- Cl substituting for Ru at the Σ3 (112)[1-10] symmetric tilt grain boundary in CsCl-type RuAl, 1.15 solute atoms per nm²: DFT-r2SCAN shortest Cl-Ru distance 2.42 Å, shortest Cl-Al distance 2.43 Å, Bader charge of the Cl solute -0.85 e, expansion normal to the boundary, relative to the clean one 0.04 Å